Simulation summary

compound & space group & system & theory & frequency of the lowest Γ-point optical mode (negative values denote imaginary frequencies) [cm^-1] \\
\hline
Ag2 Cd2 La1 & I4/mmm, tetragonal & - & PET-MAD-S 1.6 (machine-learned potential) & 41.23 \\
Co1 Ga5 U1 & P4/mmm, tetragonal & +3% uniaxial strain along [001], other dimensions held & r2SCAN & 101.4 \\
Ag1 Co3 Ta1 Ti1 & R3m, rhombohedral & - & EAM (force field) & -40.39 \\
Al1 Co1 Mn1 Pt1 & F-43m, cubic & - & PBEsol & 185.0 \\
AgCu7 & R-3m & - & SevenNet-l3i5 (machine-learned potential) & 36.49 \\
Co2 Ni1 Ru1 & Cm, monoclinic & - & PET-OMat-S (machine-learned potential) & 125.4 \\
Bi1 In3 O7 & Cmcm, orthorhombic & - & SevenNet-0 (machine-learned potential) & -44.61 \\
Cu2 Rh5 & Immm, orthorhombic & - & PET-OMat-S (machine-learned potential) & 71.37 \\
Co6 Ir1 Pt1 & P-6m2, hexagonal & - & PBEsol & 94.23 \\
As1 Cd2 Cu3 O6 & C2/m, monoclinic & - & MACE-MPA-0 (machine-learned potential) & 36.44 \\
Ge2 Ir6 Si1 & P-62m, hexagonal & - & PBEsol & 35.56 \\
F1 I1 Pb1 & - & 2D form, +2% uniaxial strain in its plane, at right angles to a shortest lattice vector, other dimensions held & SevenNet-0 (machine-learned potential) & 29.15 \\